## ErZn2 (Imma)
r2SCAN meta-GGA results
imaginary dielectric function ε2 (interband only) at 0.5 eV: 57
imaginary dielectric function ε2 (interband only) at 0.75 eV: 59
imaginary dielectric function ε2 (interband only) at 1 eV: 44
imaginary dielectric function ε2 (interband only) at 1.25 eV: 24
imaginary dielectric function ε2 (interband only) at 1.5 eV: 20
imaginary dielectric function ε2 (interband only) at 2 eV: 12

## EuPtCd (Pnma)
r2SCAN meta-GGA results
DOS at the Fermi level: 0.58 per eV per atom